Computed values

Crystal	Space group	System	experiment	Functional	Remark	Result
CuScKO3	Imm2, orthorhombic	-	-	PBE	-	ΔHf -1.75 eV per atom
VCoHfSi2	I-4m2, tetragonal	-	-	PBEsol	-	cell parameter a 3.706 Å; lattice parameter c 10.29 Å; density 8.096 g cm⁻³; average nearest-neighbor distance ⟨dNN⟩ 2.425 Å
Li3Bi	P63/mmc	-	-	vdW-DF-C09	-	lowest optical-branch frequency at the BZ center (negative for an imaginary mode) 37.89 cm⁻¹
Janus SnSSe	P3m1	+1.5% biaxial strain in the (0001) plane	-	LDA	-	E_strain 3.921 meV/atom; mean in-plane normal stress in the tension-positive convention 1.853 GPa
Zn8S5Se3	P3m1	-	-	Stillinger-Weber (force field)	without LO-TO splitting	maximum zone-center phonon frequency (no LO-TO splitting) 463 cm⁻¹
zinc-blende carborundum	-	under biaxial strain of +0.75% in the (110) plane	unstrained SiC (3C, F-43m): band gap 2.2 eV (bulk)	HSE06@PBE	-	computed energy band gap 2.21 eV
Nb3SnPb2O9	P-3m1, trigonal	-	-	PBEsol	-	V/N 13.1 Å³/atom
Ti3CoSi8	Pm-3m	on the lattice of CoNi3Si8	-	revPBE	-	computed energy band gap 0.00 eV
AlScIn2As4	P3m1, trigonal	-	-	PET-OMat-S (machine-learned potential)	-	lowest optical-branch frequency at the BZ center (negative for an imaginary mode) 30.32 cm⁻¹
Te4Se5	P1, triclinic	67% unlike-species pairs, P1 ordering	-	PBE+D3	doubtful: it includes the strain energy of another functional's geometry	ΔHf 0.02 eV per atom
GeHfO4	Cmmm, orthorhombic	-	-	LDA+U	-	reciprocal of the direction-averaged inverse hole effective mass 1.623 m0
InGaPSb	Pm	-2.25% uniaxial strain along [100]	-	PBEsol	-	first-shell Sb bond distance (max.) 2.758 Å
KBiHf2O6	Amm2	-	-	revPBE	-	reciprocal of the direction-averaged inverse hole effective mass 1.866 m0
Sn3GeS8	-	nanosheet, uniaxial ε = +2% along the shortest lattice translation	-	HSE06	-	electron affinity χ 5.28 eV
MoTaGe2Si2	Amm2, orthorhombic	-	-	r2SCAN	doubtful: it includes the strain energy of another functional's geometry	ΔHf -0.23 eV per atom
SnMg2SiO6	R3, rhombohedral	uniaxial strain ε = +3% along [0001]	-	HSE06@PBE	-	computed energy band gap 5.31 eV